{"compound": "GeSi2N4", "space_group": "Pm", "system": "-2.25% biaxial strain in the (010) plane, other dimensions held", "method": "HSE06@PBE", "theoretical minimum direct band gap [eV]": 5.471}